First-principles data

Task: estimate the PET-OMAD-S (machine-learned potential) result for Y<sub>3</sub>Sc<sub>2</sub>InN<sub>6</sub> (space group Pmm2).
Answer: shear modulus (VRH average) 107.0 GPa and modulus of elasticity (Hill average) 265.8 GPa

Task: estimate the SevenNet-l3i5 (machine-learned potential) result for BaSrSnTiO<sub>6</sub> (space group Pmm2).
Answer: shear modulus (VRH average) 81.61 GPa, modulus of elasticity (Hill average) 203.2 GPa, maximum phonon frequency at Γ (simulation cell) 729.1 cm^-1, Poisson's ratio (Voigt–Reuss–Hill average) 0.245, polycrystalline P-wave velocity 6.379 km/s and S-wave velocity of the polycrystalline material 3.706 km/s

Q: What does PET-MAD-S 1.6 (machine-learned potential) give for K<sub>6</sub>Au<sub>2</sub>Si<sub>3</sub>Ge<sub>5</sub> (space group Pm)?
A: The shear modulus (VRH average) is 11.97 GPa, the modulus of elasticity (Hill average) is 30.48 GPa, the maximum phonon frequency at Γ (simulation cell) is 379.6 cm^-1, the ΔE<sub>mix</sub> vs. Pmmn K<sub>3</sub>AuGe<sub>4</sub> and Pmmn K<sub>3</sub>AuSi<sub>4</sub> is 6.779 meV atom⁻¹, the Poisson's ratio (Voigt–Reuss–Hill average) is 0.273 and the polycrystalline P-wave velocity is 3.204 km/s.

Task: estimate the GFN1-xTB (tight binding) result for Sn<sub>3</sub>SiGe<sub>4</sub> (space group P-43m).
Answer: shear modulus (VRH average) 24.08 GPa, modulus of elasticity (Hill average) 64.68 GPa, ΔE<sub>mix</sub> vs. F-43m SiGe and F-43m SnGe -22.79 meV atom⁻¹, Poisson's ratio (Voigt–Reuss–Hill average) 0.343, empirically estimated Vickers hardness 3.637 GPa and polycrystalline P-wave velocity 4.380 km/s